compound & space group & system & theory & remark & result \\
\hline
Pt & Fm-3m, #225 & I in an interstitial position, under 1 bar of I2, if no compound forms & r2SCAN meta-GGA & not checked against measurements; run without spin, though r2SCAN would give the crystal moments; the small cell strains the interstitial, raising its energy & log10 of the iodine solubility (atoms per host atom) at 100 °C -105.3; log10 of the iodine solubility (atoms per host atom) at 400 °C -60.3; log10 of the iodine solubility (atoms per host atom) at 800 °C -39.3 \\
O vacancy with added H and OH near the interface of SiO2 on the polar faces of 4H-SiC & - & 0.9 Å into the amorphous SiO2 from interface 1, the Si face, (0001), of 4H-SiC against SiO2 & HSE06 hybrid DFT & one site in one model; a lower structure may be missing; this method missed its lab check & thermodynamic transition level ε(+2/+1) relative to the 4H-SiC valence band maximum 1.01 eV; thermodynamic transition level ε(+1/0) relative to the 4H-SiC valence band maximum 2.13 eV \\
CH$_3$* → CH$_2$* + H* on Rh(100) & - & - & rev-vdW-DF2 & not checked against measurements & ΔE$_r$ (each adsorbed species calculated separately) -0.22 eV \\
substitutional H at the Al site 5.5 Å below the Al-terminated γ-TiAl(110) surface & - & indices of the four-atom cell, H sits at the side of the vacancy, whose formation is included & BEEF-vdW on rescaled rev-vdW-DF2 geometries & the same calculation in rev-vdW-DF2 missed its lab check on pure metals & replacement energy of Al by H, with ½ H$_2$(g) as the H source and solid Al as the Al reservoir 2.24 eV \\